First-principles data

Formula	Symmetry	Case	Theory	Remark	Result	measured
zincblende aluminum phosphide	-	(1 1 0)-oriented surface, slab thickness = 5.8 Å	WC	doubtful: it includes the strain energy of another functional's geometry	surface energy 1.1 J/m^2	-
Mo	Im-3m	(110) surface, 4.4 Å film	GGA-PBEsol	-	surface energy 3.0 J/m^2	Mo (Im-3m): mean surface energy = 1.96 J/m² (solid at melting point)
carobbiite (potassium fluoride)	-	-	PET-MAD-S 1.6+D3(BJ) (machine-learned potential)	-	E_form -3.0 eV atom⁻¹	formation enthalpy = -567.3 kJ/mol (298 K)
orthorhombic tridymite (silica)	C2221, #20	(1 1 0)-oriented surface, slab thickness = 13.2 Å	PBE+D3(BJ)	-	electron affinity (EA) 5.0 eV	SiO2 (phase not stated): electron affinity = 0.9 eV
TaVN2	P-6m2	(11-20) surface, 7.1 Å film	MACE-MPA-0 (machine-learned potential)	-	surface energy 2.0 J/m^2	-
zincblende Si0.5Ge0.5	F-43m, #216	-	GGA-PBEsol	-	mean atomic volume 21 A^3/atom	-
Pt3S2Se4	P-3m1, #164	neutral Se_Pt (next to 3 S and 3 Se), 36-atom supercell	PBE+D3(BJ)	-	average displacement of first-nearest-neighbor atoms away from the defect site 0.135 Å; largest displacement of a host atom 0.175 Å	-
MoSi2-type AlCr2	-	(1 0 0)-oriented surface, slab thickness = 4.4 Å	r²SCAN	doubtful: the average over energy may be far from the value at the Fermi level itself, and can even change the other way	average DOS within approximately ±0.2 eV of the Fermi level 1.073 states/eV per atom	-
calcium gallium phosphide CaGa2P2	P63/mmc, #194	(11-20)-oriented surface, slab thickness = 7.7 Å	GGA-PBE	-	ionisation energy 3.7 eV	-
hafnium tungsten titanium oxide HfWTi2O8	Pm, #6	Sc_Ti (site 1 of 2), 1 out of 8	r²SCAN	doubtful	average DOS within approximately ±0.4 eV of the Fermi level 0.162 states/eV per atom	-
Ga2S2Te	I41md	As substituting for Te, 12.5% As	r²SCAN	-	total spin moment per cell 1 μB; highest spin moment of any atom 0.358 μB	-
LiBeIrCu intermetallic	F-43m, #216	(1 1 0)-oriented surface, slab thickness = 9.8 Å	GGA-PBEsol	-	E_vac − EF 3.7 eV	-